At the r2SCAN meta-GGA level, an In atom (bonded to 6 O; 2.66 Å from the defect) at an O vacancy holding two H (charge +2; as one H on metal and a hydroxyl; the missing O was bonded to 2 In, 1 Ga and 1 Zn; nearest metals Zn at 2.0 Å, Ga at 2.1 Å, In at 2.5 Å, In at 2.9 Å and Ga at 3.2 Å) in amorphous 1:2:1 indium-gallium-zinc oxide (remark: such values missed their lab check, which had only other elements; a learned potential made the glass) shows a ¹¹⁵In quadrupolar coupling constant C_Q of 164 MHz and an asymmetry η_Q of the quadrupole coupling tensor of 0.36. According to r2SCAN meta-GGA, an In atom (bonded to 5 O; 3.34 Å from the defect) at interstitial H (charge -1; as H on metal; nearest metals In at 1.8 Å, Ga at 1.9 Å, Ga at 3.2 Å, In at 3.3 Å and Ga at 3.7 Å) in amorphous In-Ga oxide (In:Ga = 1:2) (remark: such values missed their lab check, which had only other elements; a learned potential made the glass; usually not the lowest form at this charge) has a ¹¹⁵In quadrupolar coupling constant C_Q of 141 MHz and an asymmetry η_Q of the quadrupole coupling tensor of 0.76. According to LAK on r2SCAN geometries, an In atom (bonded to 5 O; 3.68 Å from the defect) at an O vacancy (charge 0; the missing O was bonded to 3 In and 1 Zn; nearest metals In at 1.7 Å, In at 1.9 Å, Zn at 2.2 Å, In at 2.7 Å and In at 3.5 Å) in amorphous 5:1:3 indium-gallium-zinc oxide (remark: such values missed their lab check, which had only other elements; a learned potential made the glass) has a ¹¹⁵In quadrupolar coupling constant C_Q of -167 MHz. According to HSE06 on r2SCAN geometries, an In atom (bonded to 6 O at 2.12 to 2.27 Å) in amorphous InGaZnO4 (cooled at 3 K/ps) (defect-free, quenched sample 3) (remark: such values missed their lab check, which had only other elements; a learned potential made the glass) has a ¹¹⁵In quadrupolar coupling constant C_Q of 127 MHz. According to HSE06 on r2SCAN geometries, an In atom (bonded to 5 O; to 6 O without the defect; 3.70 Å from the defect) at interstitial H (charge -1; as H on metal; nearest metals Ga at 1.6 Å, Ga at 2.0 Å, Zn at 2.6 Å, Zn at 3.1 Å and In at 3.3 Å) in amorphous In-Ga-Zn oxide (In:Ga:Zn = 2:1:3) (remark: such values missed their lab check, which had only other elements; a learned potential made the glass; usually not the lowest form at this charge) has a ¹¹⁵In quadrupolar coupling constant C_Q of 276 MHz. According to LAK on r2SCAN geometries, an In atom (bonded to 6 O; to 5 O without the defect; 3.82 Å from the defect) at interstitial H (charge -1; as H on metal; nearest metals In at 1.9 Å, In at 2.0 Å, Ga at 2.6 Å, In at 2.9 Å and Ga at 3.4 Å) in In-Ga-O in the amorphous phase (In:Ga at. ratio 1:1) (remark: such values missed their lab check, which had only other elements; a learned potential made the glass; usually not the lowest form at this charge; includes a lasting rearrangement of the glass) has a ¹¹⁵In quadrupolar coupling constant C_Q of -291 MHz. At the HSE06 on r2SCAN geometries level, an In atom (bonded to 5 O at 2.08 to 2.25 Å) in In-Zn-O in the amorphous phase (In:Zn at. ratio 2:1) (defect-free, quenched sample 2) (remark: such values missed their lab check, which had only other elements; a learned potential made the glass) shows a ¹¹⁵In quadrupolar coupling constant C_Q of 203 MHz. According to LAK on r2SCAN geometries, an In atom (bonded to 5 O and 1 H; to 6 O without the defect; 2.02 Å from the defect) at an O vacancy holding one H (charge +1; as H on metal; the missing O was bonded to 3 In and 1 Ga; nearest metals In at 2.1 Å, In at 2.4 Å, In at 2.5 Å, Ga at 3.2 Å and Ga at 3.4 Å) in In-Ga-O in the amorphous phase (In:Ga at. ratio 3:1) (remark: such values missed their lab check, which had only other elements; a learned potential made the glass; includes a lasting rearrangement of the glass; the sign means little, as η is near 1) has a ¹¹⁵In quadrupolar coupling constant C_Q of -123 MHz. According to HSE06 on r2SCAN geometries, an In atom (bonded to 5 O at 2.02 to 2.31 Å) in amorphous 3:1:2 indium-gallium-zinc oxide (defect-free, quenched sample 3) (remark: such values missed their lab check, which had only other elements; a learned potential made the glass) has a ¹¹⁵In quadrupolar coupling constant C_Q of -138 MHz. At the HSE06 on r2SCAN geometries level, an In atom (bonded to 6 O at 2.10 to 2.32 Å) (the lower in coupling of 2 such) in amorphous 10:1:1 indium-gallium-zinc oxide (defect-free, quenched sample 2) (remark: such values missed their lab check, which had only other elements; a learned potential made the glass) shows a ¹¹⁵In quadrupolar coupling constant C_Q of -173 MHz. According to HSE06 on r2SCAN geometries, an In atom (bonded to 6 O; 2.76 Å from the defect) at interstitial H (charge -1; as a hydroxyl; nearest metals Zn at 2.4 Å, Zn at 2.6 Å, Ga at 2.7 Å, In at 2.8 Å and In at 2.8 Å) in amorphous In-Ga-Zn oxide (In:Ga:Zn = 4:2:3) (remark: such values missed their lab check, which had only other elements; a learned potential made the glass; metals trap two of the electrons, and in HSE06 such forms are almost never as stable as charge +1) has a ¹¹⁵In quadrupolar coupling constant C_Q of -105 MHz. According to r2SCAN meta-GGA, an In atom (bonded to 5 O; 3.00 Å from the defect) at interstitial H (charge -1; as a hydroxyl; nearest metals In at 2.5 Å, Zn at 2.6 Å, Ga at 2.6 Å, In at 2.6 Å and In at 3.0 Å) in amorphous In-Ga-Zn oxide (In:Ga:Zn = 2:1:1) (remark: such values missed their lab check, which had only other elements; a learned potential made the glass; it may ionize in a larger cell; metals trap two of the electrons, and in HSE06 such forms are almost never as stable as charge +1; includes a lasting rearrangement of the glass) has a ¹¹⁵In quadrupolar coupling constant C_Q of -147 MHz and an asymmetry η_Q of the quadrupole coupling tensor of 0.67. At the LAK on r2SCAN geometries level, an In atom (bonded to 5 O at 2.01 to 2.27 Å) in In-Zn-O in the amorphous phase (In:Zn at. ratio 1:3) (defect-free, quenched sample 1) (remark: such values missed their lab check, which had only other elements; a learned potential made the glass) shows a ¹¹⁵In quadrupolar coupling constant C_Q of -250 MHz. At the HSE06 on r2SCAN geometries level, an In atom (bonded to 6 O at 2.07 to 2.48 Å) in amorphous In-Ga-Zn oxide (In:Ga:Zn = 2:2:1) (defect-free, quenched sample 3) (remark: such values missed their lab check, which had only other elements; a learned potential made the glass) shows a ¹¹⁵In quadrupolar coupling constant C_Q of -291 MHz. At the r2SCAN meta-GGA level, an In atom (bonded to 6 O at 2.12 to 2.43 Å) in amorphous 2:3:1 indium-gallium-zinc oxide (defect-free, quenched sample 1) (remark: such values missed their lab check, which had only other elements; a learned potential made the glass) shows a ¹¹⁵In quadrupolar coupling constant C_Q of 106 MHz and an asymmetry η_Q of the quadrupole coupling tensor of 0.44. At the r2SCAN with semicore states level, an In atom (bonded to 5 O at 2.10 to 2.15 Å) in amorphous 2:1:2 indium-gallium-zinc oxide (defect-free, quenched sample 3) (remark: such values missed their lab check, which had only other elements; a learned potential made the glass) shows a ¹¹⁵In quadrupolar coupling constant C_Q of 230 MHz.